First-principles data

ωB97M-V//PBE0-D3(BJ) run on gaseous WBr2 (remark: a ground state's spin is unsure) finished: triplet energy relative to the quintet = 19.4 kJ mol⁻¹, energy of the broken-symmetry singlet relative to the quintet = 53.6 kJ/mol
r2SCAN-D4//PBE0-D3(BJ) run on gaseous Fe(iPr-amd)2, iPr-amd: N,N'-diisopropylacetamidinato finished: triplet energy relative to the quintet = 41.4 kJ mol⁻¹